bilayer of MoSSe (S-Mo-Se from the bottom) in AbA BcB stacking, stacking listed bottom to top, anions in uppercase | r2SCAN+rVV10 (remark: not checked against measurements) | electrostatic potential step (vacuum above minus below): 1334.7 mV | electron transfer from the lower layer to the upper: 4.68 ×10¹² cm⁻²
bare amorphous InGaZnO4, reaction AlMe2* → AlMe* + Me* (further dissociation; following AlMe3 → AlMe2* + Me*; the grafted Al is bonded to two O of the surface), 1.16 nm² cell | r2SCAN+rVV10 (remark: not checked against measurements; one patch of a glass that a learned potential made) | activation barrier: 0.33 eV | reverse barrier: 0.83 eV
bcc Mo(110) / Al3-terminated C15 Al2La(111) junction, listed bottom to top, 12:3 surface-cell match, strain ≤ 2.7%, close-packed rows parallel | r2SCAN meta-GGA (remark: an idealized interface) | interlayer spacing (between the lower Mo and the upper Al2La): 2.13 Å | shortest Mo-Al distance (between the lower Mo and the upper Al2La): 2.59 Å | shortest Mo-La distance (between the lower Mo and the upper Al2La): 3.73 Å
bare copper(111), (cyclopentadienyl)tris(dimethylamido)hafnium adsorbed on a full inhibitor layer of methanethiol (bound by MeSH → CH3S* + ½ H2; 6.1 per nm²), less one molecule per cell,, surface cell area 1.48 nm², p = 10 Pa | transition-state theory on optB88-vdW//r2SCAN+rVV10 (remark: not checked against measurements; with estimated vibrations) | log10 of the equilibrium fractional coverage by the intact molecule, ignoring reactions (250 °C): -5.8
reaction Ru(C2H5)Cp(CO)2* → Ru(C2H5)Cp(CO)* + CO* on Ru(10-11) | rev-vdW-DF2 (remark: this method puts whole depositions too far uphill; a bond is so stretched that an adsorbate may be little more than its pieces) | reaction energy (each species adsorbed separately): -1.44 eV
TaCl5 adsorbed on β-Si3N4(0001) with 6.0 OH and 6.0 NH per nm², coverage 0.67 per nm², intact | r2SCAN+rVV10 (remark: the surface is metastable, as it has a lower form; a bond of the surface opens) | net Bader charge on the adsorbate: -0.15 e | vacuum level shift on adsorption: 0.65 eV
amorphous indium gallium zinc oxide with an atomic ratio of In:Ga:Zn = 2:1:2, Ga atom (neighbours O at 1.86, 1.86, 1.87 and 1.92 Å; H at 1.99 Å; nearest metal Zn at 2.89 Å; 1.99 Å from the defect) at interstitial H (charge 0; as H on metal; nearest metals Zn at 1.7 Å, Ga at 2.0 Å, In at 2.9 Å, In at 3.0 Å and Ga at 3.2 Å) | r2SCAN meta-GGA (remark: a learned potential made the glass; the structure isn't a minimum in HSE06; this form is never the stable one in HSE06) | net s spin on the atom (in its PAW sphere): -0.007 electrons | net p spin on the atom (in its PAW sphere): -0.009 electrons | net d spin on the atom (in its PAW sphere): 0.006 electrons
amorphous SiO2 with 4.1 OH per nm², (cyclopentadienyl)tris(dimethylamido)hafnium adsorbed on a full inhibitor layer of butyl(dimethylamino)dimethylsilane (bound by SiMe2(nBu)(NMe2) + H* → SiC6H15* + C2H7N; 2.1 per nm²), less one molecule per cell,, 1.45 nm² cell | transition-state theory on HSE06-D3(BJ)//r2SCAN+rVV10 (remark: not checked against measurements; one patch of a glass that a learned potential made; the slab has a lower form; with estimated vibrations) | Arrhenius activation energy of molecular desorption (250 °C): 0.99 eV | log10 of the rate constant of molecular desorption in s⁻¹ (150 °C): 7.3 | log10 of the rate constant of molecular desorption in s⁻¹ (250 °C): 9.6 | log10 of the rate constant of molecular desorption in s⁻¹ (350 °C): 11.1
amorphous In-Ga-Zn oxide (In:Ga:Zn = 1:1:4), O atom (bonded to 1 In and 3 Zn; 2.70 Å from the defect) at an O vacancy holding one H (charge -1; as H on metal; the missing O was bonded to 1 Ga and 3 Zn; nearest metals Ga at 1.7 Å, Zn at 2.0 Å, Zn at 2.5 Å, Zn at 2.6 Å and Zn at 3.3 Å) | r2SCAN meta-GGA (remark: such values missed their lab check; a learned potential made the glass; it may ionize in a larger cell; metals trap two of the electrons, and in HSE06 such forms are almost never as stable as charge +1; includes a lasting rearrangement of the glass) | quadrupole coupling C_Q of ¹⁷O: 4.30 MHz | field-gradient asymmetry η: 0.83
dissociative electron attachment to gas-phase RuO$_2$Br$_2$ yielding RuOBr$_2$⁻ + O | CCSD(T)//ωB97X-D3(BJ) (remark: not checked against measurements; a large triples correction) | thermochemical threshold energy at 0 K: 1.03 eV
the aqueous equilibrium [Pd(H2O)4]²⁺ + Cl⁻ ⇌ [PdCl(H2O)3]⁺ + H2O | ωB97M-V/C-PCM//B3LYP-D4 with no outer waters (remark: the same calculation in ωB97M-V/SMD missed its lab check) | log10 of the binding constant at 25 °C: 17.5
amorphous MoO$_3$ with 4.1 OH/nm² (model of the native oxide on Mo), reaction O-[C6H11]* + MoO2Cl2 → O-MoOCl2(O[C6H11])* at a full inhibitor layer of 3-hexyne (bound by hexyne + H* → C6H11*; 2.7 per nm²), surface cell area 1.46 nm² | rev-vdW-DF2//r2SCAN+rVV10 (remark: not checked against measurements; one patch of a glass that a learned potential made) | transition-state energy (relative to the separated reactants): 0.74 eV | activation barrier (from the adsorbed state): 1.30 eV | reaction energy (from the separated reactants to the adsorbed products): -0.64 eV
wurtzite Zn$_{0.67}$Mg$_{0.33}$O:Li (4.17% of cation sites) with compensating O vacancies (2.08% of O sites), σ = 0, single SQS configuration, Zn$_{30}$Mg$_{16}$Li$_2$O$_{47}$ | DFT (PBEsol) (remark: not checked against measurements) | electromechanical coupling kt²: 12.9 %
bare W(110), (diisopropylamino)silane adsorbed on a full inhibitor layer of aniline (bound by aniline → C6H6N* + ½ H2; 2.0 per nm²), less one molecule per cell,, 1.48 nm² cell | transition-state theory on r2SCAN+rVV10 (remark: not checked against measurements; with estimated vibrations) | Arrhenius activation energy of molecular desorption (250 °C): 3.74 eV | log10 of the prefactor of molecular desorption in s⁻¹ (250 °C): 18.7 | log10 of the rate constant of molecular desorption in s⁻¹ (150 °C): -25.8 | log10 of the rate constant of molecular desorption in s⁻¹ (250 °C): -17.3 | log10 of the rate constant of molecular desorption in s⁻¹ (350 °C): -11.5
unsupported 2-cation-layer (100) slab cleaved from ferroelectric o-ZrO$_2$ (Pca21), bulk P along [001], H$_2$O surface density of 2 per 26 Å² on each of the two faces | r2SCAN on r2SCAN+rVV10 geometries (remark: the same calculation in r2SCAN+rVV10 missed its lab check; rough, as the bare film leaves this phase) | energy change from the bare film (per H2O taken up, negative if favorable): -1.171 eV
interstitial H in amorphous Ga-Zn oxide (Ga:Zn = 1:1), charge -1, with H bonded to Zn at 1.58 Å, and 2.48 Å from the nearest O | r2SCAN meta-GGA (remark: a learned potential made the glass; this method's wavenumbers just missed their lab check) | highest harmonic wavenumber of H: 1709 cm-1 | Bader charge of H: -0.45 e
the reaction (EtCp)* → cyclo[C(CHCH3)CHCHCHCH]* + H* on Ir(111) | harmonic transition-state theory on r2SCAN+rVV10//rev-vdW-DF2 (remark: the same calculation in rev-vdW-DF2 missed its lab check on barriers) | log10 of the forward rate constant in s⁻¹ (200 °C): 10.4 | log10 of the forward rate constant in s⁻¹ (300 °C): 10.9 | log10 of the forward rate constant in s⁻¹ (400 °C): 11.3 | log10 of the backward rate constant in s⁻¹ (300 °C, per site at unit coverages): 4.2
clean AlN(10-10), C atom (in C4H12NSi; bonded to 3 H and Si; one of 2 alike) of reacted SiMe2(NMe2)2 (split into C4H12NSi (on Al and N) and C2H6N (on Al)), at a coverage of 1.08/nm² | HSE06 ΔSCF on r2SCAN+rVV10 geometries (remark: its lab check passed, but had no case like this; other products may be lower) | core-level C 1s binding energy (from the vacuum level of the adsorbate-free surface, calibrated to one measured line): 289.03 eV
antipolar orthorhombic (Pbca) ZrO2 with Ca on 3.12% of the cation sites and Mo on 3.12% of the cation sites, stress-free, one quasi-random Zr30CaMoO64 cell | HSE06 on r2SCAN+rVV10 geometries (remark: not checked against measurements) | computed band gap (counting any defect levels): 3.2 eV
gas-phase dissociative ionization e⁻ + SiH3(OtBu) → SiH2(OtBu)⁺ + H + 2 e⁻ | CCSD(T)//ωB97X-D3(BJ) (remark: not checked against measurements) | thermochemical threshold energy at 0 K: 10.57 eV
Al(CH$_3$)$_2$Cl_ads on rhodium (111) | r2SCAN+rVV10//rev-vdW-DF2 (remark: the same calculation in rev-vdW-DF2 missed its lab check; some starts fell apart, so it may be short-lived; the slab's lower magnetic state isn't used) | adsorption energy (negative if bound): -2.44 eV | formation energy (against Al(s), CH4(g), HCl(g) and H2(g)): -2.21 eV
a free-standing (0001) film of 8 cation layers cut from α (corundum, R-3c) Al2O3, indexed on a 4.8 × 4.8 × 13.0 Å cell, with 1 × (O replaced by 2 Cl) on each face per 20 Å² cell | one-shot HSE06 on r2SCAN+rVV10 orbitals and geometries (remark: not checked against measurements) | surface energy (mean of both faces, relative to the crystal and free HCl and H2O at 0 K): 1.5 J/m² | energy relative to the bulk α (corundum, R-3c) phase and free HCl and H2O at 0 K: 224.2 meV per cation | energy change from the bare film (per O replaced by 2 Cl, taking up HCl and giving off H2O, negative if favorable): -0.333 eV | change in ionisation energy from the bare film (from the bulk band edge, mean of both faces): 3.28 eV
gas-phase reaction CH3C(O)OH + Si(OCH3)(OSiH3)3 → CH3OH + Si(OSiH3)3(OC(O)(CH3)), second reactant: a molecular model of a methoxy group; surface modeled: silica | PBE0-D3(BJ)//ωB97X-D3(BJ) (remark: not checked against measurements) | reaction enthalpy at 298 K: 5.3 kJ/mol
WN (tungsten mononitride) [Pm-3m, no. 221], migration of the Ag interstitial | r2SCAN meta-GGA (remark: not checked against measurements) | migration barrier (in all three dimensions): 3.81 eV | solution energy at the highest saddle (against bulk Ag): 8.95 eV | energy of the true interstitial above the lowest form, where it takes a host atom's site: 0.55 eV | migration barrier as a true interstitial, never resting on a host atom's site: 3.26 eV